Simulation summary

1. TiReSi (P-62m), relaxed using the r2SCAN functional: r²SCAN with spin–orbit coupling + Boltzmann transport with a constant relaxation time (remark: the same calculation in r2SCAN missed its lab check on Hall coefficients for a constant mean free path; so anisotropic that a polycrystal's value can lie far from the mean) ordinary Hall coefficient R$_{0}$ at 295 K in a weak field parallel to a (negative for electron-like carriers) 9.17 ×10⁻¹⁰ m³/C, low-field ordinary Hall coefficient R$_{H}$ at 295 K for B ∥ c 15.5 ×10⁻¹⁰ m³/C, direction-averaged initial slope dρ_H/dB of the ordinary Hall resistivity at 295 K (negative if electron-like) 11.3 ×10⁻¹⁰ m³/C
2. amorphous phase of In-Ga-Zn-O with 10:1:1 cation stoichiometry, O atom (bonded to 3 In and 1 Zn; 3.96 Å from the defect) at interstitial H (charge +1; as a hydroxyl; nearest metals In at 2.5 Å, In at 2.6 Å, In at 2.6 Å, In at 2.9 Å and In at 3.1 Å): r2SCAN (remark: such values missed their lab check; a learned potential made the glass) ¹⁷O quadrupole coupling constant (C_Q) -1.35 MHz, electric-field-gradient (EFG) asymmetry η 0.66
3. polar orthorhombic (Pca21) HfO2 with Ca on 3.12% of the cation sites and compensating vacancies on 1.56% of the O sites, (001) film at +3% biaxial strain, one quasi-random Hf31CaO63 cell, single domain, axis 1 the long one and 3 along the polarization as counted from fluorite: PBEsol (remark: not checked against measurements) elastic modulus C44 76 GPa, elastic modulus C55 39 GPa, elastic modulus C66 85 GPa
4. Ge–Si bond cleavage in Ge(SiH$_{3}$)$_{2}$(OH)-SiH$_{3}$ (a cluster model of SiGe) by F⁻ in aqueous solution, microsolvated by 3 extra waters, 1 mol/L etchant, associative route: LC-ωPBE-D3(BJ)/SMD//B3LYP-D4 (remark: this method missed its lab check; the change with temperature is unreliable; ωB97M-V's barriers for Ge and SiGe are far above those from measured etch rates) log10(k$_{Eyring}$/s⁻¹) per bond at 80 °C with 1 mol/L etchant -12.4
5. an interstitial N2 molecule in amorphous In-Ga-Zn oxide (In:Ga:Zn = 2:1:1), at a site beside a void where it rests at charge 0 as an N2 molecule, with N bonded to Zn at 2.40 Å, and N bonded to no metal, Fermi level at the conduction band minimum, against N2 gas: HSE06 (relaxed in HSE06) (remark: a learned potential made the glass; not checked against measurements; without dispersion; one site in one model) energy of formation for charge state 0 1.64 eV
6. gaseous GeOI2, name: diiodooxogermanium: binary-encounter-Bethe (BEB) theory on Hartree-Fock orbitals with an ωB97M-V threshold (remark: not checked against measurements) k$_{ion}$ (Maxwellian electrons, k$_{BT}$ = 2 eV) 4.4e-16 m³/s, k$_{ion}$ (Maxwellian electrons, k$_{BT}$ = 3 eV) 3.6e-15 m³/s, k$_{ion}$ (Maxwellian electrons, k$_{BT}$ = 5 eV) 2.3e-14 m³/s, k$_{ion}$ (Maxwellian electrons, k$_{BT}$ = 10 eV) 1.1e-13 m³/s
7. m-HfO$_{2}$, substitutional B impurity at the Hf site, charge 0, C1 symmetry, local vibrational mode: the highest of 3, mainly a stretch of O-B: r2SCAN (remark: its lab check passed, but had no case like this) harmonic wavenumber ν̃ 1288 cm^-1, harmonic LVM frequency for ¹⁰B instead of ¹¹B at the defect B site 1334 cm^-1, ω$_{harm}$ (¹⁶O→¹⁸O, one O at 1.36 Å from defect B) 1275 cm^-1
8. indium gallium oxide (amorphous, 1 In per 1 Ga), O atom (neighbours Ga at 1.87 Å (which has 3 O), In at 2.26 Å (6 O), In at 2.27 Å (6 O), In at 2.39 Å (6 O); 2.6 Å from the defect) at an O vacancy (charge +1; the missing O was bonded to 1 In and 2 Ga; nearest metals Ga at 1.9 Å, Ga at 2.0 Å, In at 2.5 Å, In at 2.9 Å and Ga at 3.2 Å): LAK on r²SCAN geometries (remark: a learned potential made the glass; it may ionize in a larger cell; this form is never the stable one in HSE06) s-like net spin within the atom's PAW radius 0.009 electrons, on-site p spin magnetisation within the PAW radius 0.057 electrons
9. polar o-Hf$_{0.5}$Zr$_{0.5}$O$_{2}$ with 6.25% of the cations replaced by Ca and 3.12% of the O sites left vacant as compensation, (111) film, equibiaxial strain 0%, one SQS realization, cell contents Hf$_{15}$Zr$_{15}$Ca$_{2}$O$_{62}$: r²SCAN+rVV10 density 7.846 g/cm3, effective polar phonon frequency 300 cm^-1
10. adsorbed N atom on the bare (110) surface of RuO$_{2}$, θ = 0.85 nm⁻²: RPBE (remark: the same calculation in r2SCAN+rVV10 missed its lab check; the slab's magnetism is unchecked; at best metastable, as a reacted form is lower in r2SCAN+rVV10) adsorption energy (negative if bound) -3.73 eV, ΔE$_{ads}$ relative to ½ N$_{2}$(g) 1.33 eV
11. intermediate in the gas-phase ligand-exchange reaction HfI$_{4}$ + Al(CH$_{3}$)$_{2}$Cl → HfClI$_{3}$ + Al(CH$_{3}$)$_{2}$I, singlet state, after bond formation but before bond cleavage: ωB97M-V//ωB97X-D3(BJ) (remark: not checked against measurements) H(298 K) − ΣH(free reactants, 298 K) -74.0 kJ/mol
12. a-InGaZnO$_{4}$ (low density, 4.75 g/cc), In atom (bonded to 5 O; to 6 O without the defect; 2.57 Å from the defect) at an O vacancy (charge 0; the missing O was bonded to 2 In, 1 Ga and 1 Zn; nearest metals Zn at 1.8 Å, Ga at 1.9 Å, In at 2.6 Å, In at 2.6 Å and Ga at 3.3 Å): r2SCAN (remark: such values missed their lab check, which had only other elements; a learned potential made the glass) ¹¹⁵In NMR quadrupolar coupling parameter C_Q 249 MHz, electric-field-gradient (EFG) asymmetry η 0.82
13. tetragonal PbTiO$_{3}$(001) film (space group P4mm) between two short-circuited RuO$_{2}$-terminated SrRuO$_{3}$(001) electrodes, PbO-terminated film of 17 cation planes under -1% biaxial strain, cubic perovskite SrRuO$_{3}$ electrodes coherently strained to the film, sharp interfaces, monodomain: spin-polarized r²SCAN+rVV10 on geometries relaxed without spin (remark: the same calculation in r2SCAN+rVV10 missed its lab check; sensitive to spin; carriers spilled into the film in r2SCAN+rVV10, so barriers and fields reflect a pinned band edge, not the interface; includes any change in the interface's bonding) electron barrier with polarization pointing away from the electrode minus that with it pointing toward the electrode 1.41 eV
14. gas-phase dissociative ionization e⁻ + SnCpCl3 → SnCpCl2⁺ + Cl + 2 e⁻: ωB97M-V//ωB97X-D3(BJ) (remark: not checked against measurements) thermochemical onset at 0 K 11.03 eV
15. SrHg$_{2}$In$_{2}$ (I4/mmm), relaxed using the r2SCAN functional: PBEsol + Boltzmann transport with a constant mean free path (remark: not checked against measurements) orbital contribution to the transverse MR ratio (3-axis avg., B·λ = 100 T·nm) 2.2 %, orbital contribution to the transverse MR ratio (3-axis avg., B·λ = 1000 T·nm) 55 %, longitudinal orbital MR (three-axis average, field × mean free path = 100 T nm) 0.81 %, longitudinal orbital MR (three-axis average, field × mean free path = 1000 T nm) 14 %
16. ZrO$_{2}$ with the monoclinic P21/c structure, Sc acceptors on 6.25% of the cation sublattice, O-site vacancies (1.56%) providing charge compensation, coherent with the (111) plane of the polar phase at +2% biaxial strain, in its own most stable orientation, one SQS supercell (Zr$_{30}$Sc$_{2}$O$_{63}$): r²SCAN+rVV10 cell volume normalised by the number of cation sites 33.97 Å3, mean in-plane stress (tensile positive) -1.6 GPa
17. amorphous HfO2 on amorphous InGaZnO4, Zn atom (bonded to 5 O at 1.98 to 2.25 Å; 6.8 Å into the amorphous InGaZnO4 from the interface) in a stack: r²SCAN ΔSCF on HSE06 geometries (remark: atoms' shifts narrowly missed their lab check; one small model of the interface) Zn 2p binding energy shift relative to the average inside the amorphous InGaZnO$_{4}$ 0.01 eV
18. slab model of the tetragonal ZrO$_{2}$ (100) surface (P42/nmc, free-standing, 8 cation layers), hkl in the 3.6 × 3.6 × 5.2 Å cell setting, O → 2 F substitution at a coverage of 2 per 37 Å² on each surface: one-shot HSE06 on r²SCAN+rVV10 orbitals and geometries (remark: not checked against measurements; rough, as the bare film leaves this phase) ΔE per O → 2 F exchange vs. the bare slab (HF in, H$_{2}$O out, negative if favorable) -1.924 eV
19. wurtzite GaN with 41.7% Sc on the cation sublattice, (0001) film, equibiaxial strain +1%, one SQS realization, cell contents Ga$_{28}$Sc$_{20}$N$_{48}$: r²SCAN+rVV10 (remark: not checked against measurements) unit-cell edge length a 3.366 angstrom, c-axis lattice parameter 5.112 angstrom
20. GaAs, substitutional H impurity at the As site, neutral, H relaxed off-center, resembling a vacancy-interstitial pair: r²SCAN + T-matrix and Boltzmann transport (remark: this method missed its lab check; rough, as an atom is too loosely held to be harmonic) defect concentration for a 10% reduction in lattice thermal conductivity at 300 K 1.8e+18 cm⁻³, defect concentration for a 50% reduction in lattice thermal conductivity at 300 K 2.9e+19 cm⁻³
21. reaction AlCpI* → AlI* + (Cp)* on Al-terminated θ-CuAl2(001): optB88-vdW//rev-vdW-DF2 (remark: the same calculation in rev-vdW-DF2 missed its lab check) energy barrier for the surface reaction from the adsorbed initial state 0.15 eV
22. unpassivated, adsorbate-free Ge(001) surface, 2×1, reaction BH3(g) → BH2* + H* (dissociative adsorption; BH2 goes to the Sn atom and H to the Ge atom) at the two atoms of one dimer (bare Ge and bare Sn), 2.56 nm² surface cell: transition-state theory on RPBE//r²SCAN+rVV10 (remark: r2SCAN+rVV10 missed its lab check on barriers; the adsorbed state is at another site) log10 of the rate coefficient in s⁻¹ for crossing the barrier out of the adsorbed state at 300 °C 9.2, log10 of the rate coefficient in s⁻¹ for crossing the barrier out of the adsorbed state at 400 °C 9.8, log10 of the rate coefficient in s⁻¹ for crossing the barrier out of the adsorbed state at 500 °C 10.3
23. gas-phase reaction SiMe3(OEt) → SiMe2(OEt) + Me: ωB97M-V//PBE0-D3(BJ) BDE at 298 K 399.2 kJ/mol, ΔG (298 K, 1 bar) 348 kJ/mol, ΔG (500 K, 1 bar) 313 kJ/mol, ΔG (700 K, 1 bar) 279 kJ/mol
24. reaction Rh(acac)(CO)2(g) + 2 Al(CH3)2Cl(g) → RhAl(s) + Al(CH3)Cl2(g) + CH3CCC(CH3)O(g) + C2H2(g) + 3 CO(g) + 4 H2(g), acac: acetylacetonate: rev-vdW-DF2 (remark: this method missed its lab check, putting depositions too far uphill) reaction energy from total electronic energies 6.53 eV, reaction free energy at 200 °C with each gas at 1 bar 1.18 eV, reaction free energy at 300 °C with each gas at 1 bar 0.27 eV, reaction free energy at 400 °C with each gas at 1 bar -0.65 eV
25. Si$_{4}$O$_{5}$N$_{2}$/Si(001), N atom (bonded to 1 H at 1.05 Å and 3 Si at 1.84 to 1.89 Å; bonded to the added H; 0.1 Å into the amorphous Si4O5N2 from the interface) at interstitial H (charge +1; at the interface) in a stack: PBEsol ΔSCF on HSE06 geometries (remark: atoms' shifts narrowly missed their lab check; one small model of the interface) N 1s core-level shift (CLS) referenced to the same atom in the defect-free cell 2.16 eV, ΔE$_{B}$^initial(N 1s) vs. the same atom without the defect 2.05 eV, core-hole screening contribution to the N 1s shift with respect to the same atom in the absence of the defect 0.11 eV
26. HfO$_{2}$ in the monoclinic P21/c phase with cation-site fractions of 12.5% La and 6.25% Ce and a compensating O-site vacancy fraction of 3.12%, zero external stress, random alloy modelled by one Hf$_{26}$La$_{4}$Ce$_{2}$O$_{62}$ SQS: HSE06 (remark: not checked against measurements) shortest pseudocubic lattice parameter 5.207 angstrom, length of the middle pseudocubic axis 5.254 angstrom, longest pseudocubic lattice parameter 5.383 angstrom
27. a free-standing (112) film of 8 cation layers cut from tetragonal (P42/nmc) Hf0.5Zr0.5O2, indexed on a 3.6 × 3.6 × 5.2 Å cell, Hf and Zr in alternate planes, with 3 × (O added as a peroxide) on each face per 37 Å² cell: r²SCAN on r²SCAN+rVV10 geometries (remark: not checked against measurements; it may have no barrier to the lower form; only metastable) γ$_{surf}$ (mean of both faces, relative to the crystal and free O2 at 0 K) 2.2 J/m2, E$_{rel}$ w.r.t. monoclinic P21/c bulk and O$_{2}$(g) at 0 K 732.9 meV per cation, absolute electrostatic potential energy difference between the vacuum regions on either side of the slab 0.25 eV
28. Zn and Ti co-doped wurtzite AlN (16.7% and 16.7% of cation sites, respectively), (0001) film, equibiaxial strain -1%, one SQS realization, cell contents Al$_{32}$Zn$_{8}$Ti$_{8}$N$_{48}$: PBEsol (remark: the same calculation in r2SCAN+rVV10 missed its lab check) thickness coupling coefficient kt² 5.6 %
29. reaction Al(CH3CH(CH2)CH3)3* → Al(CH3CH(CH2)CH3)2* + CH3CH(CH2)CH3* on Al/Ni-terminated NiAl(110) precovered with 1.8 (Cp) per nm², surface cell area 1.64 nm²: RPBE//rev-vdW-DF2 (remark: the saddle has no imaginary mode on a rigid slab; getting through the layer probably has a higher barrier) apparent activation energy relative to the gas-phase reactant 1.45 eV
30. monoclinic (P21/c) ZrO2 with Si on 6.25% of the cation sites, clamped to the polar phase's (001) plane at +2% biaxial strain, in its own lowest orientation, one quasi-random Zr30Si2O64 cell: r2SCAN (remark: not checked against measurements) ⟨ε^S⟩, static relative permittivity 19.5, clamped out-of-plane static permittivity, with the long and twofold axes both in the film plane 21.5, mean electronic dielectric constant 4.74, smallest principal value of ε$_{r}$^S (static) 16.7, intermediate principal low-frequency dielectric constant at constant strain, ionic plus electronic 20.0, ε$_{max}$^S (static, largest principal value) 21.7
31. amorphous phase of In-Ga-Zn-O with 5:1:3 cation stoichiometry, O atom (of a hydroxyl; neighbours In at 2.17 Å (which has 6 O), In at 2.24 Å (6 O), In at 2.34 Å (6 O); H at 0.973 Å; 0.97 Å from the defect) at an O vacancy holding two H (charge +2; as one H on metal and a hydroxyl; the missing O was bonded to 3 In and 1 Zn; nearest metals In at 2.0 Å, In at 2.5 Å, In at 2.6 Å, Zn at 2.6 Å and In at 3.6 Å): r²SCAN ΔSCF (remark: a learned potential made the glass; without the cell's charged background, about 0.2 eV higher per unit of positive charge) O 1s chemical shift in binding energy, referenced to the average of all O sites in the defect-free film 1.66 eV
32. H$_{2}$O* + Cl* → HCl* + OH* on Si-terminated NbSi$_{2}$(10-12): rev-vdW-DF2 (remark: this method missed its lab check) E$_{TS}$ − E$_{IS}$, with the reactants adsorbed separately as the initial state 0.59 eV